Simulation summary

r2SCAN+rVV10 gives the reaction Ta-O + NH3 → Ta-NH2 + H-O of one molecule with one Ta-O bond in amorphous-phase Ta₂O₅ (attack at the Ta of one TaO6 unit, 2.02 Å bond taken as typical, leaving O shared by 2 Ta with a bridging angle of 167°) (remark: a learned potential made the glass; the attacked bond doesn't fully break) a calculated gap of the cell at Γ (in the product) of 3.58 eV.